LDA predicts that the (010) surface of BaZnInGa2 (Imm2) (11.3 Å film) (remark: doubtful) has a density of states within about 0.2 eV of the Fermi energy of 0.481 states/eV per atom. r²SCAN gives orthorhombic BaBiAgSSe2 (No. 63) a me* of 0.34 m_e. r2SCAN+D3(BJ)-ATM gives the (110) surface plane of cubic RhAsS (No. 198) (8.1 Å slab) a valence band maximum below the vacuum level of 4.51 eV. r²SCAN predicts that the Ta_Nb defect (site 3 of 3) in monoclinic Nb3WV2C6 (No. 6) (1 of 6 replaced) has a density of states within about 0.4 eV of the Fermi energy of 0.421 states/eV per atom. DD-RSH-CAM gives As substituting for O in Mg2SiO4 (Fd-3m) (1 in 16) a net spin magnetisation per cell of 1 Bohr magnetons and a highest spin magnetic moment among all atomic sites of 0.370 Bohr magnetons. r²SCAN gives the Ca_Pd defect in cubic PdSe2 (1 of 16 replaced) a density of states within about 0.4 eV of the Fermi energy of 0.531 states/eV per atom. LDA predicts that Cr3Co5 (Cmmm) has a net magnetic moment μ of 0.00 μ_B/atom. HSE gives the (010) surface plane of monoclinic ScAlO3 (No. 11) (11.3 Å slab) a theoretical minimum vertical band gap of 5.108 eV.